Computed values

| Formula | Symmetry | Theory | Remark | Result |
|---|---|---|---|---|
| BeHgC4N4S4 | I-4 | PBEsol | - | E_f 0.0 eV/atom |
| In4PdNi3 | Im-3m | HSE06 | doubtful | near-Fermi-level density of states (DOS, window half-width ≈ 0.2 eV) 0.341 states/eV per atom |
| Cu4AgLi5 | Cmmm | PBEsol | - | V/N 13 Å³/atom |
| Al2In3As2Sb3 | Imm2 | PET-OMAD-S+D3(BJ) (machine-learned potential) | - | E_f -0.1 eV/atom |